| formula | space group | method | remark | result |
|---|---|---|---|---|
| V₆MgO₅F₁₉ | P1 | r²SCAN+U+rVV10 | - | volume 12.0 Å³ per atom |
| Pd₄TiZr₂As₄ | Pm | DFT-r2SCAN | - | DOS(EF) 0.15 per eV per atom |
| NiYLa₂ | Cmcm | DFT-r2SCAN | - | occupation n_3d per Ni atom 8.8; mean energy of the filled nickel 3d states measured from the Fermi level -1.96 eV |
| MoRb₂Br₂F₄ | I4/mmm | r²SCAN+U+rVV10 | - | effective density of states for holes at T = 300 K 3.9e+20 cm^-3; separation of the two highest valence bands in the VBM spin channel 0.00 eV; splitting between the highest spin-up and highest spin-down valence states 0.94 eV |
| FeHf₆Ge₂ | P-62m | r²SCAN + spin-orbit coupling | - | magnetocrystalline anisotropy K 1.47 MJ/m³; magnetocrystalline anisotropy (MCA) 1.6 meV per magnetic atom; magnetization due to electron spin 0.16 T |
| CrCu₂Rb₂S₄ | P4₂/mcm | DFT-r2SCAN | - | electric field gradient Vzz at Rb -2.42 ×10²¹ V/m²; (Vxx − Vyy)/Vzz at the Rb site 0.15; magnitude of CQ(Rb) 7.81 MHz; highest ν_NQR(Rb) 3.92 MHz; electric field gradient Vzz at Cu 1.91 ×10²¹ V/m²; (Vxx − Vyy)/Vzz at the Cu site 0.25 |
| Ni₁₂Er₂P₇ | P-6 | DFT-r2SCAN | metallic, and in good metals electrons carry most of the heat | bulk-to-shear modulus ratio 2.41; vl 5.98 km s⁻¹; vt 3.09 km s⁻¹; mean sound speed 3.46 km s⁻¹; Debye temp. 449 K; amorphous limit of the lattice thermal conductivity 1.3 W m-1 K-1 |
| CuNaKP₂O₇ | P2₁/c | DFT-r2SCAN | - | second-order elastic constant C44 16.9 GPa; second-order elastic constant C55 20.7 GPa; second-order elastic constant C66 26.4 GPa; second-order elastic constant C15 5.2 GPa; second-order elastic constant C25 -0.9 GPa; second-order elastic constant C35 -7.1 GPa |
| YCu3Se3 | R-3 | DFT-r2SCAN | - | electron effective mass 0.86 m_e |
| VUCsO₆ | P2₁/c | DFT-r2SCAN | - | closest V–O contact distance 1.61 Å; closest U–O contact distance 1.80 Å; closest Cs–O contact distance 3.06 Å |
| VCrCs₂Br₆ | C2/m | r²SCAN+U+rVV10 shifted to the HSE06 gap | - | absorption threshold for vertical transitions at α = 1 μm⁻¹ 2.89 eV; computed E_onset − Eg 0.04 eV; absorption threshold for vertical transitions at α = 10 μm⁻¹ 5.40 eV; direct absorption coefficient at 589 nm 0.00 per μm; ideal PCE at 0.5 μm absorber thickness (direct transitions only) 2.1 % |
| C₁₁H₈N₄O₇ | P-1 | r²SCAN+rVV10 | - | volume 9.9 Å³ per atom |
| Ga₂Pd | Fm-3m | DFT-r2SCAN | - | modulus of elasticity in shear 19.4 GPa; modulus of elasticity 54.9 GPa; Poisson's ratio 0.42; theoretical density 7.87 g/cc; bulk modulus B 111 GPa; universal anisotropic index 0.60 |
| TiIrAl | P63/mmc | DFT-r2SCAN | - | optical dielectric constant (real part, 633 nm) -8.6; imaginary part of the dielectric function at 633 nm 22 |
| MnNa₃Sb₂Se₆ | C2/m | DFT-r2SCAN | - | ρλ along the worst axis 103 ×10⁻¹⁶ Ω m²; degree of transport spin polarisation 27 % |
| CsNaPbCl6 | P312 | r²SCAN+rVV10 | - | mean Cs Bader volume 39.1 Å³; mean Na Bader volume 9.0 Å³; mean Pb Bader volume 16.4 Å³; mean Cl Bader volume 35.1 Å³ |
| Au₆Sr₂Si | Fm-3m | DFT-r2SCAN | - | L* 81; CIE a* -1; CIELAB b* (+ yellow, − blue) -6; CIELAB chroma 6 |
| Ga₂U | P6/mmm | DFT-r2SCAN | - | L* 77; CIE a* 0.00; CIELAB b* (+ yellow, − blue) 5; CIELAB chroma 5 |
| Pd₂La₂Ge | C2/c | DFT-r2SCAN | - | second-order elastic constant C11 122 GPa; second-order elastic constant C12 74.7 GPa; second-order elastic constant C13 61.7 GPa; second-order elastic constant C22 120 GPa; second-order elastic constant C23 78.6 GPa; second-order elastic constant C33 118 GPa |
| BiFeIn2O6 | R3 | r²SCAN+U | - | in-plane (ab) hole effective mass 2.4 m_e; effective mass of holes in the c direction 4.2 m_e |
| KTlTaBr6 | P-31c | r²SCAN+rVV10 | - | mean atoms-in-molecules (AIM) charge on K 0.86 e; mean atoms-in-molecules (AIM) charge on Tl 0.72 e; mean atoms-in-molecules (AIM) charge on Ta 2.07 e; mean atoms-in-molecules (AIM) charge on Br -0.61 e |
| PaSc₂NaO₆ | R3 | DFT-r2SCAN | - | formation energy -3.51 eV/atom |
| Fe₂CuRbCl₈ | C2/m | r²SCAN+U+rVV10 | - | Curie–Weiss temperature -19 K |
| PbScO₅As | C2/c | DFT-r2SCAN | - | ΔE_hull 10 meV per atom; E_coh 5.19 eV/atom; theoretical density 6.00 g/cc; energy of formation including the spin-orbit interaction -2.158 eV/atom |
| FeMnLaO₅ | Pbam | DFT-r2SCAN | - | mean Mn spin moment together with the spin it induces in its surroundings 2.84 μB; mean Fe spin moment together with the spin it induces in its surroundings 4.83 μB |
| RuNiSb₄ | P2/m | DFT-r2SCAN | - | occupation n_5p per Sb atom 3.3; mean energy of the filled antimony 5p states measured from the Fermi level -3.49 eV |
| ZnPdCoZr | F-43m | DFT-r2SCAN | - | DOS(EF) 0.37 per eV per atom |
| Cr₂PrSi₂C | P4/mmm | DFT-r2SCAN | - | optical dielectric constant (real part, 633 nm) 7.1; imaginary part of the dielectric function at 633 nm 16 |
| Ni5PdAl6 | Cmmm | DFT-r2SCAN | - | second-order elastic constant C11 311 GPa; second-order elastic constant C12 64.6 GPa; second-order elastic constant C13 151 GPa; second-order elastic constant C22 311 GPa; second-order elastic constant C23 150 GPa; second-order elastic constant C33 224 GPa |
| C₁₀H₁₀BrNS | P-1 | r²SCAN+rVV10 | - | closest C–H contact distance 1.08 Å; closest C–N contact distance 1.32 Å; nearest-neighbour spacing d(C–C) 1.33 Å; closest C–S contact distance 1.69 Å; closest H–Br contact distance 2.60 Å |
| Al₆AuBa₂Si₄ | R-3m | DFT-r2SCAN | - | Im ε_inter at ħω = 0.5 eV 15; Im ε_inter at ħω = 0.75 eV 15; Im ε_inter at ħω = 1 eV 14; Im ε_inter at ħω = 1.25 eV 14; Im ε_inter at ħω = 1.5 eV 12; Im ε_inter at ħω = 2 eV 13 |
| CdSb₂S₄ | C2/m | r²SCAN+rVV10 | - | electric field gradient Vzz at Cd -2.38 ×10²¹ V/m²; (Vxx − Vyy)/Vzz at the Cd site 0.76; electric field gradient Vzz at Sb -21.5 ×10²¹ V/m²; (Vxx − Vyy)/Vzz at the Sb site 0.16; magnitude of CQ(Sb) 283 MHz; highest ν_NQR(Sb) 84.3 MHz |